gas-phase reaction [AlH2Me]2 → 2 AlH2Me by PBE0-D3(BJ) (remark: not checked against measurements) -> ΔS of reaction at T = 298 K and p = 1 bar 177 J/(mol K)
homogeneous gas reaction in which InH₂F and BH₃ swap ligands to yield InH₃ and BH₂F by ωB97X-D3(BJ) -> molar reaction entropy ΔrS at T = 298 K and p = 1 bar -1.7 J/(mol K), zero-point vibrational energy contribution to the heat of reaction -0.9 kJ/mol
gas-phase protolytic ligand exchange between VCl₄ and (CH₃)₂NNH₂ forming V(CH₃N(CH₃)NH)Cl₃ and HCl by ωB97X-D3(BJ) -> molar reaction entropy ΔrS at T = 298 K and p = 1 bar -23.8 J/(mol K), zero-point vibrational energy contribution to the heat of reaction -10.1 kJ/mol
the gas-phase protolysis TiH3F + H2 → TiH4 + HF by ωB97X-D3(BJ) -> molar reaction entropy ΔrS at T = 298 K and p = 1 bar 9.6 J/(mol K), zero-point vibrational energy contribution to the heat of reaction 4.6 kJ/mol
gas-phase protolytic ligand exchange between VCl₄ and (CH₃)₃CNH₂ forming V((CH₃)₃CNH)Cl₃ and HCl by ωB97X-D3(BJ) -> molar reaction entropy ΔrS at T = 298 K and p = 1 bar -10.0 J/(mol K), zero-point vibrational energy contribution to the heat of reaction -12.6 kJ/mol
Ti(CH₂)Cl₃ + H₂ abstraction channel of the gas-phase H + Ti(CH₃)Cl₃ reaction by ωB97X-D3(BJ) -> molar reaction entropy ΔrS at T = 298 K and p = 1 bar 42.8 J/(mol K), zero-point vibrational energy contribution to the heat of reaction -7.8 kJ/mol
vapor-phase SiHCl insertion into a bond of RhCl₃ producing Rh(SiHCl₂)Cl₂ by ωB97X-D3(BJ) (remark: a ground state's spin is unsure) -> molar reaction entropy ΔrS at T = 298 K and p = 1 bar -169.9 J/(mol K), zero-point vibrational energy contribution to the heat of reaction 12.0 kJ/mol
gas-phase ligand exchange Pt(CH3)3Cp + AlCl3 → Pt(CH3)3Cl + AlCpCl2 by ωB97X-D3(BJ) -> molar reaction entropy ΔrS at T = 298 K and p = 1 bar 29.4 J/(mol K), zero-point vibrational energy contribution to the heat of reaction -1.0 kJ/mol
gas-phase formation of WH₃(CH₃)₃ and CH₄ from WH₂(CH₃)₄ and H₂ by protonolysis by ωB97X-D3(BJ) -> molar reaction entropy ΔrS at T = 298 K and p = 1 bar 14.3 J/(mol K), zero-point vibrational energy contribution to the heat of reaction 15.2 kJ/mol
protolysis of Al(CH₃CH(CH₃)O)(CH₃)₂ by CH₃OH in the gas phase, giving Al(CH₃CH(CH₃)O)(CH₃O)(CH₃) and CH₄ by ωB97X-D3(BJ) -> molar reaction entropy ΔrS at T = 298 K and p = 1 bar -40.5 J/(mol K), zero-point vibrational energy contribution to the heat of reaction 1.7 kJ/mol
gas-phase formation of WClI₄ and HCl from WCl₂I₃ and HI by protonolysis by ωB97X-D3(BJ) -> molar reaction entropy ΔrS at T = 298 K and p = 1 bar -9.3 J/(mol K), zero-point vibrational energy contribution to the heat of reaction 2.0 kJ/mol
In(CH₂)(CH₃)₂ + OH abstraction channel of the gas-phase O + In(CH₃)₃ reaction by ωB97X-D3(BJ) -> molar reaction entropy ΔrS at T = 298 K and p = 1 bar 28.2 J/(mol K), zero-point vibrational energy contribution to the heat of reaction -11.3 kJ/mol
homogeneous gas reaction in which NbF₅ and GeH₄ swap ligands to yield NbHF₄ and GeH₃F by ωB97X-D3(BJ) -> molar reaction entropy ΔrS at T = 298 K and p = 1 bar 24.3 J/(mol K), zero-point vibrational energy contribution to the heat of reaction 2.5 kJ/mol
homogeneous gas reaction in which Zr(CH₃)F₃ and Al(CH₃)₃ swap ligands to yield Zr(CH₃)₂F₂ and Al(CH₃)₂F by ωB97X-D3(BJ) -> molar reaction entropy ΔrS at T = 298 K and p = 1 bar 22.4 J/(mol K), zero-point vibrational energy contribution to the heat of reaction -2.3 kJ/mol
Si(OCH₂)(OCH₃)₃ + HBr abstraction channel of the gas-phase Br + Si(OCH₃)₄ reaction by ωB97X-D3(BJ) -> molar reaction entropy ΔrS at T = 298 K and p = 1 bar 39.3 J/(mol K), zero-point vibrational energy contribution to the heat of reaction -21.6 kJ/mol
gas-phase formation of Hf(PH₂)I₃ and HI from HfI₄ and PH₃ by protonolysis by ωB97X-D3(BJ) -> molar reaction entropy ΔrS at T = 298 K and p = 1 bar 28.9 J/(mol K), zero-point vibrational energy contribution to the heat of reaction -8.4 kJ/mol
abstraction W(CH₃)₆(g) + NH₂(g) → W(CH₂)(CH₃)₅(g) + NH₃(g) by ωB97X-D3(BJ) (remark: a species has a lower, rearranged form) -> molar reaction entropy ΔrS at T = 298 K and p = 1 bar 22.5 J/(mol K), zero-point vibrational energy contribution to the heat of reaction 2.2 kJ/mol
gas-phase formation of BCl(NH₂)₂ and HCl from BCl₂NH₂ and NH₃ by protonolysis by ωB97X-D3(BJ) -> molar reaction entropy ΔrS at T = 298 K and p = 1 bar -4.4 J/(mol K), zero-point vibrational energy contribution to the heat of reaction -5.9 kJ/mol
gas-phase reaction [GaCl2(OAc)]2 → 2 GaCl2(OAc) by PBE0-D3(BJ) (remark: not checked against measurements) -> ΔS of reaction at T = 298 K and p = 1 bar 197 J/(mol K)
gas-phase formation of Re(NH₂NH)F₅ and HF from ReF₆ and N₂H₄ by protonolysis by ωB97X-D3(BJ) (remark: spin-contaminated) -> molar reaction entropy ΔrS at T = 298 K and p = 1 bar -1.2 J/(mol K), zero-point vibrational energy contribution to the heat of reaction -6.7 kJ/mol
gas-phase formation of Hf(CH₃CH₂O)Cl₃ and HCl from HfCl₄ and CH₃CH₂OH by protonolysis by ωB97X-D3(BJ) -> molar reaction entropy ΔrS at T = 298 K and p = 1 bar 0.0 J/(mol K), zero-point vibrational energy contribution to the heat of reaction -10.8 kJ/mol
reaction IrCl(CO)₃(g) + SiH₂Cl₂(g) → Ir(SiHCl₂)(CO)₃(g) + HCl(g) by ωB97X-D3(BJ) -> molar reaction entropy ΔrS at T = 298 K and p = 1 bar -16.7 J/(mol K), zero-point vibrational energy contribution to the heat of reaction -6.0 kJ/mol
gas-phase formation of Ti(CH₃O)₄ and HI from Ti(CH₃O)₃I and CH₃OH by protonolysis by ωB97X-D3(BJ) -> molar reaction entropy ΔrS at T = 298 K and p = 1 bar -9.0 J/(mol K), zero-point vibrational energy contribution to the heat of reaction -14.8 kJ/mol
the gas-phase reaction Hf(MeCp)2(CH3)2 + cyclo[OSiH2OSiH2OSiH2] → Hf(OSiH2OSiH2OSiH2(cyclo[C(CH3)CHCHCHCH]))(MeCp)(CH3)2, second reactant: a molecular model of a siloxane ring of three Si; surface modeled: silica by ωB97X-D3(BJ) -> molar reaction entropy ΔrS at T = 298 K and p = 1 bar -142.6 J/(mol K), zero-point vibrational energy contribution to the heat of reaction -5.4 kJ/mol